According to r2SCAN+rVV10, a gain peak (mostly the O-H stretch of OH bonded to Ga and In) in the infrared difference spectrum (after less before, reacting groups only, field normal to the surface, 20 cm-1 line width) of the step O-SiH2(NHtBu)* + H2O → O-SiH2(OH)* + tBuNH2 (earlier: SiH2(NHtBu)2 binds at O-H and loses NHtBu as tBuNH2) on amorphous InGaZnO4 with 6.9 OH per nm² (1.2 nm² cell) (remark: such values missed their lab check in r2SCAN+rVV10; one small patch, and a learned potential made the glass; the product may have lower forms) has an ω_harm of 3754 cm⁻¹. According to r2SCAN+rVV10, the band of the bend of NH bonded to three Al (the 2nd highest in wavenumber of 4 such; one mode per cell) at the reacting site after the step N-H* + HfCl4 → N-HfCl3* + HCl on AlN(10-10) with all Al on-top sites singly occupied by NH2 and all N on-top sites by H (0.9 nm² surface cell) (remark: noisy force constants; the product may have lower forms) has an ω_harm of 1034 cm⁻¹ and a harmonic frequency with H replaced by D of 799 cm⁻¹.